formula; symmetry; system; theory; result
(100)-oriented fluoro-tremolite Ca₂Mg₅Si₈O₂₂F₂ surface; -; terminated by 2 O, with 5 O, 4 Si and 4 O beneath; DFT-r2SCAN; O surface-atom displacement along the outward normal, referenced to the slab center -1.03 Å
(110)-oriented Ba₃BiO surface; Pm-3m; terminated by half a layer of Ba, with BaBiO beneath; r2SCAN+rVV10; Ba surface-atom displacement along the outward normal, referenced to the slab center -0.15 Å
(01-11)-oriented hexagonal GST surface; P-3m1; terminated by half a layer of Te, with Te and Sb beneath; r2SCAN+rVV10; Te surface-atom displacement along the outward normal, referenced to the slab center 0.07 Å
(01-12)-oriented Sr₂LaMg₉ surface; R-3m; terminated by 3 Mg, with Sr beneath; DFT-r2SCAN; Mg surface-atom displacement along the outward normal, referenced to the slab center -0.17 Å
mercury(II) cyanamide (HgCN₂); P2₁/c; (001) face, N-terminated, with N and C beneath; r2SCAN+rVV10; N surface-atom displacement along the outward normal, referenced to the slab center -0.81 Å
erbium oxyhydroxide (ErO(OH)); P2₁/m; (001) face, O-terminated, with H beneath; DFT-r2SCAN; O surface-atom displacement along the outward normal, referenced to the slab center 0.01 Å
(211)-oriented A15 Mo₃Ge surface; Pm-3n; Mo-terminated, with MoGe beneath; DFT-r2SCAN; Mo surface-atom displacement along the outward normal, referenced to the slab center -0.24 Å
(100)-oriented SiTe₃ surface; Pnma; terminated by 2 Te, with Te beneath; r2SCAN+rVV10; Te surface-atom displacement along the outward normal, referenced to the slab center 0.12 Å
Cu2As; P4/nmm; (001) surface, ending in Cu over As; DFT-r2SCAN; Cu surface-atom displacement along the outward normal, referenced to the slab center -0.08 Å
(010)-oriented orthorhombic lanthanum yttrium oxide surface; -; terminated by half a layer of LaO, with O beneath; DFT-r2SCAN; "La surface-atom displacement along the outward normal, referenced to the slab center 0.04 Å; O surface-atom displacement along the outward normal, referenced to the slab center -0.08 Å"
ScV2Ga4; I4/mmm; (100) surface, ending in 2 Ga over ScV2; DFT-r2SCAN; Ga surface-atom displacement along the outward normal, referenced to the slab center -0.01 Å
beryllium diphosphide (BeP₂); P4₁2₁2; (001) face, BeP-terminated, with 2 P beneath; DFT-r2SCAN; "Be surface-atom displacement along the outward normal, referenced to the slab center -0.38 Å; P surface-atom displacement along the outward normal, referenced to the slab center 0.14 Å"
(120)-oriented βII-lithium zinc silicate surface; -; Li-terminated, with O, Zn, half a layer of O and LiO beneath; DFT-r2SCAN; Li surface-atom displacement along the outward normal, referenced to the slab center -0.08 Å
SrPdIn2; Cmcm; (010) surface, ending in Sr over 2 In; DFT-r2SCAN; Sr surface-atom displacement along the outward normal, referenced to the slab center -0.20 Å
(010)-oriented Ti₂VAl₃ surface; Cmmm; TiAl-terminated, with VAl beneath; DFT-r2SCAN; "Ti surface-atom displacement along the outward normal, referenced to the slab center -0.04 Å; Al surface-atom displacement along the outward normal, referenced to the slab center -0.04 Å"
(10-1)-oriented TiNb₂C₃ surface; C2/m; TiNb₂C₃-terminated, with TiNb₂C₃ beneath; DFT-r2SCAN; "C surface-atom displacement along the outward normal, referenced to the slab center 0.02 Å; Nb surface-atom displacement along the outward normal, referenced to the slab center -0.13 Å; Ti surface-atom displacement along the outward normal, referenced to the slab center -0.12 Å"
(100)-oriented rocksalt potassium hydride surface; -; KH-terminated, with KH beneath; DFT-r2SCAN; "K surface-atom displacement along the outward normal, referenced to the slab center -0.02 Å; H surface-atom displacement along the outward normal, referenced to the slab center -0.04 Å"
CaSc2O4; Pnma; (100) surface, ending in Ca over O; DFT-r2SCAN; Ca surface-atom displacement along the outward normal, referenced to the slab center -0.29 Å
(001)-oriented Hf₂Te surface; C2/m; HfTe-terminated, with Te beneath; DFT-r2SCAN; "Hf surface-atom displacement along the outward normal, referenced to the slab center -0.35 Å; Te surface-atom displacement along the outward normal, referenced to the slab center 0.00 Å"
(131)-oriented Sc₆GeS₅ surface; C2/m; Sc₆GeS₅-terminated, with Sc₆GeS₅ beneath; DFT-r2SCAN; "Sc surface-atom displacement along the outward normal, referenced to the slab center -0.18 Å; S surface-atom displacement along the outward normal, referenced to the slab center 0.08 Å; Ge surface-atom displacement along the outward normal, referenced to the slab center 0.28 Å"
yttrium platinum borocarbide (YPt₂B₂C); I4/mmm; (101) face, terminated by half a layer of Y, with Pt beneath; DFT-r2SCAN; Y surface-atom displacement along the outward normal, referenced to the slab center -0.41 Å
(103)-oriented Ba₃PtS₂ surface; Immm; Ba₃PtS₂-terminated, with Ba₃PtS₂ beneath; r2SCAN+rVV10; "Ba surface-atom displacement along the outward normal, referenced to the slab center -0.06 Å; S surface-atom displacement along the outward normal, referenced to the slab center -0.05 Å; Pt surface-atom displacement along the outward normal, referenced to the slab center -0.05 Å"
(112)-oriented ZrIn₃ surface; I4/mmm; ZrIn₃-terminated, with ZrIn₃ beneath; DFT-r2SCAN; Zr surface-atom displacement along the outward normal, referenced to the slab center -0.20 Å
(100)-oriented Ca₂Fe₂Si₂C surface; C2/m; terminated by half a layer of C, with Ca beneath; DFT-r2SCAN; C surface-atom displacement along the outward normal, referenced to the slab center -0.39 Å
Rb2Ag(SCN)3; P21/c; (001) surface, ending in S over Ag; DFT-r2SCAN; S surface-atom displacement along the outward normal, referenced to the slab center -0.01 Å
strontium orthogermanate (Sr₂GeO₄); Fddd; (111) face, Sr-terminated, with O beneath; DFT-r2SCAN; Sr surface-atom displacement along the outward normal, referenced to the slab center -0.12 Å
Pt8In2As; P4/mmm; (001) surface, ending in half a plane of As over 2 Pt; DFT-r2SCAN; As surface-atom displacement along the outward normal, referenced to the slab center -0.28 Å
Sr2BN2I; P21/m; (001) surface, ending in N over B; DFT-r2SCAN; N surface-atom displacement along the outward normal, referenced to the slab center -0.38 Å
(100)-oriented C₈HN₄O₂Rb surface; P2₁/c; OH-terminated, with RbCN₂ beneath; r2SCAN+rVV10; "H surface-atom displacement along the outward normal, referenced to the slab center -0.04 Å; O surface-atom displacement along the outward normal, referenced to the slab center 0.05 Å"
ZnMnHfS4; Imma; (101) surface, ending in half a plane of Mn over Zn; DFT-r2SCAN; Mn surface-atom displacement along the outward normal, referenced to the slab center -0.53 Å
(001)-oriented Ba₁₀Cu₅O₁₇ surface; P-1; terminated by half a layer of Cu, with O and BaO beneath; DFT-r2SCAN; Cu surface-atom displacement along the outward normal, referenced to the slab center -0.49 Å
Hf2CuSi4; Cmcm; (010) surface, ending in Si over Hf; DFT-r2SCAN; Si surface-atom displacement along the outward normal, referenced to the slab center -0.24 Å